{"formula": "TiCuAl", "sg": "Cmcm, orthorhombic", "xc": "r²SCAN", "interband ε_2 at 3 eV": 14, "interband ε_2 at 5 eV": 12}
{"formula": "HfFe4Rh", "sg": "F-43m, cubic", "xc": "r²SCAN", "interband ε_2 at 3 eV": 15, "interband ε_2 at 5 eV": 10}
{"formula": "SrCuAgSi2", "sg": "I-4m2, tetragonal", "xc": "r²SCAN", "interband ε_2 at 3 eV": 11, "interband ε_2 at 5 eV": 6.3}
{"formula": "Y3Ag2Zn2", "sg": "C2/m, monoclinic", "xc": "r²SCAN", "interband ε_2 at 3 eV": 8.7, "interband ε_2 at 5 eV": 5.3}
{"formula": "BaRu2Ga9", "sg": "P6/mmm, hexagonal", "xc": "r²SCAN", "interband ε_2 at 3 eV": 18, "interband ε_2 at 5 eV": 9.6}
{"formula": "Y4GaGeN", "sg": "Cmcm, orthorhombic", "xc": "r²SCAN", "interband ε_2 at 3 eV": 9.0, "interband ε_2 at 5 eV": 7.8}
{"formula": "SmCu2Sn2", "sg": "P4/nmm, tetragonal", "xc": "r²SCAN", "interband ε_2 at 3 eV": 14, "interband ε_2 at 5 eV": 8.0}
{"formula": "SrAgAu2Al", "sg": "I-4m2", "xc": "r²SCAN", "interband ε_2 at 3 eV": 3.6, "interband ε_2 at 5 eV": 4.4}
{"formula": "Ti3Al", "sg": "I4/mmm, tetragonal", "xc": "r²SCAN", "interband ε_2 at 0.5 eV": 61, "interband ε_2 at 0.75 eV": 51, "interband ε_2 at 1 eV": 41, "interband ε_2 at 1.25 eV": 35, "interband ε_2 at 1.5 eV": 29, "interband ε_2 at 2 eV": 26}
{"formula": "Gd2YN3", "sg": "P-3m1, trigonal", "xc": "r²SCAN", "interband ε_2 at 3 eV": 4.9, "interband ε_2 at 5 eV": 4.6}
{"formula": "Mg6AgIn5", "sg": "Cmmm, orthorhombic", "xc": "r²SCAN", "interband ε_2 at 0.5 eV": 83, "interband ε_2 at 0.75 eV": 34, "interband ε_2 at 1 eV": 16, "interband ε_2 at 1.25 eV": 28, "interband ε_2 at 1.5 eV": 29, "interband ε_2 at 2 eV": 27}
{"formula": "CaSc2Ga4", "sg": "Immm, orthorhombic", "xc": "r²SCAN", "interband ε_2 at 3 eV": 10, "interband ε_2 at 5 eV": 9.0}
{"formula": "TiAl", "sg": "Cmcm, orthorhombic", "xc": "r²SCAN", "interband ε_2 at 0.5 eV": 39, "interband ε_2 at 0.75 eV": 28, "interband ε_2 at 1 eV": 26, "interband ε_2 at 1.25 eV": 22, "interband ε_2 at 1.5 eV": 21, "interband ε_2 at 2 eV": 18}
{"formula": "BaLa2Rh9", "sg": "R-3m", "xc": "r²SCAN", "interband ε_2 at 3 eV": 15, "interband ε_2 at 5 eV": 8.5}
{"formula": "La2Ni4Sb3P", "sg": "P-4m2", "xc": "r²SCAN", "interband ε_2 at 0.5 eV": 60, "interband ε_2 at 0.75 eV": 43, "interband ε_2 at 1 eV": 27, "interband ε_2 at 1.25 eV": 19, "interband ε_2 at 1.5 eV": 17, "interband ε_2 at 2 eV": 17}
{"formula": "CaNiRhP2", "sg": "I4/mmm, tetragonal", "xc": "r²SCAN", "interband ε_2 at 3 eV": 10, "interband ε_2 at 5 eV": 7.1}
{"formula": "L12 NbCo3", "sg": "Pm-3m, cubic", "xc": "r²SCAN", "interband ε_2 at 3 eV": 28, "interband ε_2 at 5 eV": 7.8}
{"formula": "Sc2Pd9Bi", "sg": "P4/mmm", "xc": "r²SCAN", "interband ε_2 at 0.5 eV": 56, "interband ε_2 at 0.75 eV": 48, "interband ε_2 at 1 eV": 38, "interband ε_2 at 1.25 eV": 26, "interband ε_2 at 1.5 eV": 22, "interband ε_2 at 2 eV": 29}
{"formula": "Y2Pt3Si2", "sg": "Pbam", "xc": "r²SCAN", "interband ε_2 at 3 eV": 13, "interband ε_2 at 5 eV": 11}
{"formula": "Sc3AgZn8", "sg": "P3m1", "xc": "r²SCAN", "interband ε_2 at 0.5 eV": 80, "interband ε_2 at 0.75 eV": 56, "interband ε_2 at 1 eV": 44, "interband ε_2 at 1.25 eV": 33, "interband ε_2 at 1.5 eV": 31, "interband ε_2 at 2 eV": 17}
{"formula": "HfNiRhZn", "sg": "F-43m", "xc": "r²SCAN", "interband ε_2 at 3 eV": 16, "interband ε_2 at 5 eV": 13}
{"formula": "Mg8ZnIn2", "sg": "Immm, orthorhombic", "xc": "r²SCAN", "interband ε_2 at 3 eV": 7.1, "interband ε_2 at 5 eV": 1.1}
{"formula": "YCuAsO", "sg": "P4/nmm", "xc": "r²SCAN", "interband ε_2 at 3 eV": 3.1, "interband ε_2 at 5 eV": 8.1}
{"formula": "ordered Ba0.5Ca0.5Rh2", "sg": "F-43m, cubic", "xc": "r²SCAN", "interband ε_2 at 3 eV": 11, "interband ε_2 at 5 eV": 6.0}
{"formula": "ZrNiP", "sg": "P63/mmc", "xc": "r²SCAN", "interband ε_2 at 0.5 eV": 21, "interband ε_2 at 0.75 eV": 13, "interband ε_2 at 1 eV": 15, "interband ε_2 at 1.25 eV": 23, "interband ε_2 at 1.5 eV": 15, "interband ε_2 at 2 eV": 15}
{"formula": "CaPd3B", "sg": "P21/m", "xc": "r²SCAN", "interband ε_2 at 3 eV": 11, "interband ε_2 at 5 eV": 5.1}
{"formula": "Sr2AuGa5", "sg": "Cmcm, orthorhombic", "xc": "r²SCAN", "interband ε_2 at 0.5 eV": 76, "interband ε_2 at 0.75 eV": 62, "interband ε_2 at 1 eV": 37, "interband ε_2 at 1.25 eV": 34, "interband ε_2 at 1.5 eV": 28, "interband ε_2 at 2 eV": 22}
{"formula": "Pd5Au2In", "sg": "I4/mmm, tetragonal", "xc": "r²SCAN", "interband ε_2 at 3 eV": 10, "interband ε_2 at 5 eV": 5.0}
{"formula": "BaAg6In4", "sg": "P-6, hexagonal", "xc": "r²SCAN", "interband ε_2 at 3 eV": 7.4, "interband ε_2 at 5 eV": 3.5}
{"formula": "Sr5AuZn4", "sg": "P4/mmm, tetragonal", "xc": "r²SCAN", "interband ε_2 at 3 eV": 4.4, "interband ε_2 at 5 eV": 5.0}
{"formula": "Zr3RuCu2", "sg": "P-3m1, trigonal", "xc": "r²SCAN", "interband ε_2 at 3 eV": 11, "interband ε_2 at 5 eV": 11}
{"formula": "ordered W0.125Mo0.875", "sg": "R-3m, rhombohedral", "xc": "r²SCAN", "interband ε_2 at 0.5 eV": 16, "interband ε_2 at 0.75 eV": 19, "interband ε_2 at 1 eV": 20, "interband ε_2 at 1.25 eV": 18, "interband ε_2 at 1.5 eV": 21, "interband ε_2 at 2 eV": 31}